Crystal	Space group	Functional	Formation energy per atom [eV atom⁻¹]	experiment
IrS2	Pnnm	r2SCAN	-0.4	IrS2 (Pnma): formation enthalpy = -138 kJ/mol
Ba4MgO5 (barium magnesium oxide)	Cmc21	r2SCAN	-2.7	-
NaScTi2O6 (sodium scandium titanium oxide)	R-3	r2SCAN	-3.3	-
lutetium digermanate	C2/m	HSE06	-2.7	-
LiMn2Cr2O8	Imm2	r2SCAN	-2.1	-
MnHfF8 (manganese hafnium fluoride)	C2/c	r2SCAN+rVV10	-3.3	-
titanous chloride	C2/m	r2SCAN+rVV10	-2.0	TiCl3 (phase not stated): formation enthalpy = -170 kcal/mol
VCrBC	Cmcm	r2SCAN	-0.5	-
La2Pt2AsP	P-3m1	r2SCAN	-1.5	-
K2NaCrAs2 (potassium sodium chromium arsenide)	C2/m	r2SCAN	-0.5	-
KLaHf2S6 (potassium lanthanum hafnium sulfide)	C2/m	r2SCAN	-2.0	-
Cs6AuSbTe	P-6	r2SCAN+rVV10	-0.7	-
Pt5P2	C2/c	PBE	-0.3	-
LiMg2AlF8 (lithium magnesium aluminum fluoride)	P312	r2SCAN	-3.7	-
NaSb3O8	P-62m	r2SCAN	-1.4	-
Tl2HfI6 (thallium hafnium iodide)	P21/c	r2SCAN+rVV10	-0.9	-